DFT results

non-crystalline In-Zn oxide of metal composition In:Zn = 2:1, O atom (neighbours In at 2.09 Å (which has 5 O), In at 2.17 Å (5 O), In at 2.19 Å (6 O), In at 2.35 Å (6 O)), defect-free quenched configuration #7 by r2SCAN ΔSCF (remark: not checked against measurements; a learned potential made the glass) → O 1s XPS binding energy shift vs. the mean over O atoms in the defect-free film 0.43 eV
ScAl7N8 [Cm], interstitial Pd, an ordered alloy by HSE06 (remark: a lower state may be missing; less sure for a partly filled d or f shell; a charge may not be stable; the carriers may be the host's own; the host's gap may be too narrow; this method missed its lab check) → (4+/3+) transition level above the valence band 0.38 eV, (4+/3+) transition level below the conduction band 4.97 eV
cubic BN (F-43m) doped with Si on 6.25% of the N sites (5.3×10²¹ cm⁻³), periodic dopant array, charge state q = 0, cell fixed to the undoped r2SCAN lattice, local symmetry -43m, no SOC by TASK on r2SCAN geometries (remark: not checked against measurements; another form is close in energy, and other methods may prefer it; its carriers are neither clearly free nor bound; the valence band edge is ill-defined) → majority-spin VB edge shift (doped − undoped), lowest split level -0.806 eV, majority-spin VB edge spectral weight in the lowest split component 57 %, shift due to doping of the second-lowest majority-spin level arising from the splitting of the valence band maximum (VBM) 2.014 eV, host VBM character of the second-lowest VBM-derived majority-spin level 37 %
alpha-quartz O2Si, complex formed by P substituting for Si and Sn substituting for Si, total magnetic moment 1 μB for q = 0 and 0 μB for q = -1, metastable configuration at q = 0 by r2SCAN (remark: such energies were too low in their lab check) → Eem for electron capture at q = 0 (vertical, if radiative) 0.72 eV, optical ionization energy (vertical) for electron detrapping from charge -1 4.00 eV, vertical PL energy, valence band hole captured by the defect at q = -1 2.60 eV, vertical photoionization energy for hole emission from charge state 0 5.89 eV
single Mo adatom on monolayer h-BN under 1.5% of biaxial tension by transition-state theory on rev-vdW-DF2 (remark: the same calculation in r2SCAN+rVV10 missed its lab check on barriers; a barrier under about 0.01 eV isn't resolved; the prefactor is assumed, and may be tenfold off; only a scale, as the barrier is under 3 kT) → jump rate per path along the easiest diffusion direction at 25 °C 5.5e+12 s⁻¹, jump rate per path along the easiest diffusion direction at 100 °C 7.1e+12 s⁻¹, jump rate per path along the easiest diffusion direction at 250 °C 1e+13 s⁻¹, jump rate per path along the easiest diffusion direction at 400 °C 1.3e+13 s⁻¹
silicon (100)-(2×1) with a single hydrogen on each dimer atom, etch step (*Si)2SiBr2 + Br(g) → (*Si)SiBr3 + *Si• (Br• breaking the Si-Si back bond; once the site has reacted with 1 HBr), 1.18 nm² surface cell by HSE06-D3(BJ)//r2SCAN+rVV10 (remark: not checked against measurements; the path was followed in a higher electronic state; without the halogen atom's spin-orbit coupling) → E(product) − E(separated reactants) -1.29 eV
amorphous In-Ga-Zn oxide (In:Ga:Zn = 2:3:1), Ga atom (bonded to 4 O; 3.00 Å from the defect) at an O vacancy holding one H (charge +1; as H on metal; the missing O was bonded to 1 In, 2 Ga and 1 Zn; nearest metals Ga at 1.8 Å, Zn at 2.2 Å, In at 2.4 Å, Ga at 3.1 Å and Zn at 3.5 Å) by r2SCAN (remark: such values missed their lab check; a learned potential made the glass; includes a lasting rearrangement of the glass; the sign means little, as η is near 1) → ⁷¹Ga quadrupole coupling constant (C_Q) -21.4 MHz, EFG tensor asymmetry 0.96
cubic Y2O3 [Ia-3], Hf on Y's site, on the Y site with 6 O neighbours at a mean 2.28 Å, net spin 1 μB at charge 0 and 0 μB at charge -1, in a metastable form at charge -1 by HSE06 → configuration-coordinate difference ΔQ between the q = 0 and q = -1 equilibrium geometries 2.17 amu^½ Å, largest single-atom relaxation between charge states 0 and -1 0.12 Å
additional Rh atom in organosilicate glass (SiCOH) containing one CH3 group for every three Si, charge state q = +1, lowest-energy site per supercell, averaged over supercells by r2SCAN (remark: this method missed its lab check; the glass is a bond-switching model) → d_min(Rh–X), X = any neighbouring atom 2.21 Å
a shorted capacitor of polar (Pca21) Hf0.5Zr0.5O2 (001) between O-ended RuO2(100) electrodes, 8 cation planes thick, ordered alloy, rutile RuO2 strained to fit the film, abrupt single-domain model, polarization counted from cubic fluorite, with 1/2 O added and 1/2 H added for each outermost cation at its top interface, polarized toward the top interface, at the interface that the polarization points toward by r2SCAN+rVV10 (remark: not checked against measurements; the film reconstructed here) → N_contacts/A for Hf(film)–Ru(electrode) 5.0 per nm², shortest contact distance between film Hf and electrode Ru atoms 3.22 Å, interatomic distance averaged over Hf(film)···Ru(electrode) contacts 3.31 Å
4H-CSi, complex formed by a C antisite on the Si site and Mg substituting for Si, polytype 4H, defect charge -2, Si position with 4-fold C coordination at 1.88-1.89 Å by r2SCAN (remark: such values missed their lab check) → C 1s binding energy shift relative to defect-free bulk in the initial-state approximation (single atom 1.1 Å from the defect centre) -1.27 eV, C 1s binding energy shift relative to defect-free bulk in the initial-state approximation (single atom 1.5 Å from the defect centre) 2.65 eV, initial-state C 1s core-level shift (CLS) in binding energy vs. pristine bulk, mean over 2 atoms 2.3 Å from the defect centre 0.04 eV, initial-state Si 2p core-level shift (CLS) in binding energy vs. pristine bulk, mean over 3 atoms 2.6 Å from the defect centre -0.92 eV, initial-state C 1s BE shift vs. pristine bulk (one atom at 2.6 Å from the defect center, lower-valued of 2 distinct environments there) -2.03 eV, initial-state C 1s core-level binding energy shift relative to the pristine crystal for an atom 2.6 Å from the defect center (higher value of 2 inequivalent site types at that distance) -1.92 eV
MoN [No. 62], Bi substituting for Mo, chemical potentials bounded by the elemental phases or spontaneous vacancy formation, competing compounds not considered by RPBE on r2SCAN geometries (remark: not checked against measurements; the perfect host can distort, which makes this less sure) → heat of solution of bulk bismuth at the Mo-rich limit 5.71 eV, heat of solution of bulk bismuth at the N-rich limit 5.27 eV